Calculated properties

crystal  space group  case  theory  remark  result  measured
orthorhombic NbTa₂Si₆  C222, No. 21  -  GGA-PBEsol  -  DOS within ~0.2 eV of EF 0.371 states/eV per atom  -
BaSnS3  P3m1  -  optB88-vdW  doubtful  DOS within ~0.2 eV of EF 0.328 states/eV per atom  -
Na3As-type Rb₃As  P6₃/mmc, No. 194  +1% biaxial strain in the (0001) plane  PBE+D4  doubtful  DOS within ~0.2 eV of EF 0.093 states/eV per atom  -
tetragonal Pd₃Co₃Fe₂  P4̄m2, No. 115  -  LAK  -  DOS within ~0.2 eV of EF 0.488 states/eV per atom; near-EF spin polarization -54.94 %; highest spin magnetic moment among all atomic sites 3.318 Bohr magnetons  -
orthorhombic TaScGe₄  F222, No. 22  +1.6% uniaxial strain along [100], other dimensions held  vdW-DF-cx  -  DOS within ~0.2 eV of EF 0.354 states/eV per atom  -
FeCoB2  P21/m  -  vdW-DF-C09  doubtful: the average over energy may be far from the value at the Fermi level itself, and can even change the other way  DOS within ~0.2 eV of EF 0.489 states/eV per atom  -
Ga3Sb2As  P3m1  -  GGA-PBEsol  doubtful  DOS within ~0.2 eV of EF 0.034 states/eV per atom  -
orthorhombic PtTiSi₂  Pmn2₁, No. 31  +1.5% biaxial strain in the (001) plane  optB88-vdW  -  DOS within ~0.2 eV of EF 0.446 states/eV per atom  -
rhombohedral TiZrN₂  R3̄m, No. 166  -  GGA-PBEsol  -  DOS within ~0.2 eV of EF 0.385 states/eV per atom; average Fermi velocity 6.932 10⁵ m/s  -
HfZr2MoC2N2  Cm  +2.25% biaxial strain in the (001) plane  GGA-PBEsol  -  DOS within ~0.2 eV of EF 0.510 states/eV per atom; elastic strain energy 13.41 meV per atom; mean in-plane stress σ∥ (positive = tensile) 7.889 GPa  -
Bi₂ZrHfBr₂  -  two-dimensional crystal, +1.5% biaxial strain in its plane  GGA-PBE  -  DOS within ~0.2 eV of EF 0.514 states/eV per atom; elastic strain energy 3.091 meV per atom; mean normal membrane stress (tension positive) 0.906 N/m  -
tetragonal InSc₂BiN₄  P4/mmm, No. 123  -  GGA-PBEsol  -  DOS within ~0.2 eV of EF 0.130 states/eV per atom; shear modulus (VRH average) 99.37 GPa; aggregate Young's modulus Y (VRH) 249.2 GPa; second-order elastic constant C11 320.5 GPa; second-order elastic constant C12 99.56 GPa; second-order elastic constant C13 97.37 GPa  -
monoclinic InAu₃Sb  P2/m, No. 10  -3% uniaxial strain along [001]  GGA-PBEsol  -  DOS within ~0.2 eV of EF 0.358 states/eV per atom; uniaxial stress (+ tensile, − compressive) -1.699 GPa  -
hexagonal CuBaP  P6₃/mmc, No. 194  +1% uniaxial strain along [0001], other dimensions held  r²SCAN  -  DOS within ~0.2 eV of EF 0.181 states/eV per atom  -
hexagonal WC  P6₃mc, No. 186  +1% biaxial strain in the (0001) plane  AM05  doubtful  DOS within ~0.2 eV of EF 0.440 states/eV per atom  -
cubic SnInSc₆C₂  Fm3̄m, No. 225  -2% uniaxial strain along [110]  GGA-PBE  -  DOS within ~0.2 eV of EF 0.353 states/eV per atom; elastic strain energy 4.824 meV per atom; uniaxial stress (+ tensile, − compressive) -4.079 GPa  -
trigonal ReSnS₃Se  P3m1, No. 156  -  GGA-PBE  -  DOS within ~0.2 eV of EF 0.403 states/eV per atom; near-EF spin polarization 65.11 %; highest spin magnetic moment among all atomic sites 0.913 Bohr magnetons  -
monoclinic Ni₂CoIrSi₄  Pm, No. 6  +3% biaxial strain in the (001) plane, other dimensions held  r²SCAN  -  DOS within ~0.2 eV of EF 0.348 states/eV per atom  -
orthorhombic NbHf₂ZrN₄  Cmmm, No. 65  -2.4% uniaxial strain along [010]  GGA-PBEsol  -  DOS within ~0.2 eV of EF 0.359 states/eV per atom; elastic strain energy 13.86 meV per atom; uniaxial stress (+ tensile, − compressive) -16.89 GPa  -
orthorhombic Ag₃Sb  Pmmn, No. 59  +2% biaxial strain in the (010) plane, other dimensions held  GGA-PBE  -  DOS within ~0.2 eV of EF 0.259 states/eV per atom; elastic strain energy 7.777 meV per atom; mean in-plane stress σ∥ (positive = tensile) 2.949 GPa  -
rhombohedral Sb₂Ga₃P₅  R3m, No. 160  -  GGA-PBE  -  DOS within ~0.2 eV of EF 0.270 states/eV per atom  -
tetragonal Cu₂Co  I4/mmm, No. 139  +2% biaxial strain in the (110) plane, other dimensions held  WC  -  DOS within ~0.2 eV of EF 0.827 states/eV per atom; average Fermi velocity 3.534 10⁵ m/s; near-EF spin polarization -61.67 %; highest spin magnetic moment among all atomic sites 1.653 Bohr magnetons  -
cubic IrW  Pm3̄m, No. 221  -  LAK  -  DOS within ~0.2 eV of EF 1.529 states/eV per atom; average Fermi velocity 4.824 10⁵ m/s  -
monoclinic CoRuSi₂  P2₁, No. 4  +1.2% shear strain between [010] and [100]  GGA-PBE  -  DOS within ~0.2 eV of EF 0.320 states/eV per atom; near-EF spin polarization -19.91 %; highest spin magnetic moment among all atomic sites 0.826 Bohr magnetons  -
fcc Ru  -  -  GGA-PBEsol  -  DOS within ~0.2 eV of EF 1.052 states/eV per atom; average Fermi velocity 6.926 10⁵ m/s; shear modulus (VRH average) 199.6 GPa; aggregate Young's modulus Y (VRH) 501.5 GPa; second-order elastic constant C11 516.9 GPa; second-order elastic constant C12 256.0 GPa  Ru (P63/mmc): Young's modulus = 414 GPa (static); Ru (hcp, P63/mmc): shear modulus = 173 GPa
hexagonal NbHfP₂  P6̄m2, No. 187  +1.5% uniaxial strain along [1-100], other dimensions held  GGA-PBE  -  DOS within ~0.2 eV of EF 0.427 states/eV per atom  -
tetragonal PbSiGe₂  P4̄m2, No. 115  -  GGA-PBEsol  -  DOS within ~0.2 eV of EF 0.098 states/eV per atom; shear modulus (VRH average) 29.75 GPa; aggregate Young's modulus Y (VRH) 75.87 GPa; second-order elastic constant C11 99.10 GPa; second-order elastic constant C12 29.07 GPa; second-order elastic constant C13 41.07 GPa  -
orthorhombic IrRhO₄  Cmmm, No. 65  at 4 GPa  GGA-PBEsol  -  DOS within ~0.2 eV of EF 0.494 states/eV per atom  -
BaHfP2  R-3m  at 1.5 GPa  LDA+U  -  DOS within ~0.2 eV of EF 0.196 states/eV per atom; average Fermi velocity 5.782 10⁵ m/s  -
monoclinic Ag  C2/m, No. 12  +2.4% biaxial strain in the (001) plane  GGA-PBE  -  DOS within ~0.2 eV of EF 0.277 states/eV per atom; average Fermi velocity 13.86 10⁵ m/s; elastic strain energy 3.289 meV per atom; mean in-plane stress σ∥ (positive = tensile) 1.173 GPa  -
GeSn2C3  P3m1  at 8 GPa  r²SCAN  -  DOS within ~0.2 eV of EF 0.236 states/eV per atom  -
cubic NbAs  Fm3̄m, No. 225  -  GGA-PBEsol  -  DOS within ~0.2 eV of EF 0.857 states/eV per atom  -